According to GGA-PBEsol, the band of the O-H stretch of hydrogen-bonded OH bonded to Si (the higher in wavenumber of 2 such; one mode per cell) at the reacting site after the step O-H* + HfCl4 → O-HfCl3* + HCl on α-quartz SiO₂(101̄0) surface with 7.6 vicinal silanols/nm² (cell area 1.3 nm²) (remark: not checked against measurements; the product may have lower forms) has an absolute IR intensity A per cell (E-field perpendicular to the surface) of 16 km/mol.